Simulation summary

Within r2SCAN, the (11-2) face of monoclinic SrPd2Bi2 (space group P21/m, no. 11) is found to have a work function of 3.86 eV.

The (211) face of cubic Co2AlSi (space group Fm-3m, no. 225) was studied in r2SCAN, where its work function equals 4.53 eV.

Within r2SCAN, the (11-24) face of nickeline (nickel arsenide) (space group P63/mmc, no. 194) (non-spin-polarized) is found to have a work function of 4.92 eV.

Within r2SCAN, the (10-10) face of hexagonal CoRuGa (space group P63/mmc, no. 194) is found to have a work function of 4.64 eV.

Within r2SCAN, the (11-20) face of rhombohedral NiRh4Si2 (space group R-3m, no. 166) is found to have a work function of 4.83 eV.

Within r2SCAN, the (102) face of tetragonal NdTh5 (space group P4/mmm, no. 123) is found to have a work function of 3.34 eV.

Within r2SCAN, the (211) face of tetragonal FeCo4Ni4 (space group I4/mmm, no. 139) is found to have a work function of 4.47 eV.

The (001) face of tetragonal Ru3Si (space group P4/mmm, no. 123) was studied in r2SCAN, where its work function equals 4.66 eV.

Within r2SCAN, the (112) face of tetragonal Ti2PdCu2 (space group P4/nmm, no. 129) is found to have a work function of 4.01 eV.

The (102) face of tetragonal TlCu4S3 (space group P4/mmm, no. 123) was studied in r2SCAN, where its work function equals 4.90 eV.

Within r2SCAN, the (301) surface of YTh2Si2 (space group P4/mbm) is found to have a work function of 3.21 eV.

The (10-1) face of monoclinic Zr5NbC6 (space group C2/m, no. 12) was studied in r2SCAN, where its work function equals 3.71 eV.